Computed values

SevenNet-l3i5 (machine-learned potential) predicts that Ba3SrAu2O4Br2 in Cm has an E_form of -2.02 eV/atom.
PET-OMat-S (machine-learned potential) predicts that InGa4Al2As7 in R3m has an E_form of -0.35 eV/atom.
SevenNet-0 (machine-learned potential) gives SrCaLaTaO6 in Cm an E_form of -3.13 eV/atom.
PET-OMat-S (machine-learned potential) gives SrPd2In in P63/mmc an E_form of -0.65 eV/atom.
r2SCAN+rVV10+SOC predicts that W3Si4 in I4/mmm has an E_form of -0.27 eV/atom.
HSE06 hybrid DFT predicts that Zr2CB in Pmma (remark: doubtful: it includes the strain energy of another functional's geometry) has an E_form of -0.64 eV/atom.
DFT (PBEsol) gives K2TlVSe4 in I-42m an E_form of -0.84 eV/atom.
r2SCAN+SOC gives BaIn2TeSe3 in C2 an E_form of -1.16 eV/atom.